1. fluorine-modified monoclinic HfO2(-111) (formerly bare, O substituted by 2 F, 0.8 per nm²), recoil ejection of HfF from the surface, kick along the outward normal to the group HfF as a whole with ligands that it shared with its neighbours, which has 6 Hf-O and 2 F-Hf bonds to the surface and whose Hf lies 1.59 Å below the highest atom, 1.31 nm² cell at 0 K: HSE06 on r2SCAN geometries (remark: not checked against measurements) energy to remove a neutral HfF fragment to infinity without any relaxation 20.19 eV
2. HBr/Si(100) at a coverage of 1.7 HBr per nm² (starting from the clean p(2×2) buckled-dimer surface), recoil ejection of H from the surface, kick along the outward normal to the H atom, which has 1 H-Si bond to the surface and lies 0.64 Å below the highest atom, 1.18 nm² cell at 0 K: RPBE on r2SCAN geometries (remark: the same calculation in r2SCAN missed its lab check on differences between elements' cohesive energies) E_removal (neutral H to infinite separation, unrelaxed) 3.34 eV